r²SCAN+rVV10 gives B2 PrCd(100) on cubic Ar(100) a shortest film–substrate distance of 4.45 Å and an interfacial dipole of 0.351 eV. r²SCAN+rVV10 with HSE06 band edges predicts that the cubic LiBr(100)/tetragonal Dy$_2$O$_2$Te(101) interface (remark: 4f levels left out) has a valence band offset ΔE$_v$ (positive if lower in Dy$_2$O$_2$Te) of -2.87 eV and a conduction band offset ΔE$_c$ (positive if lower in Dy$_2$O$_2$Te) of 1.60 eV. r2SCAN predicts that the (111) surface of InSnTe2 (space group P4/mmm) has a surface energy γ of 0.26 J m⁻². r²SCAN+rVV10 with HSE06 band edges gives face-centered cubic Pt(111)/orthorhombic SnWO$_4$(010) (remark: this method failed a lab check: a barrier's change between two metals on one substrate) an electron barrier height of 0.792 eV and a hole barrier height of 0.986 eV.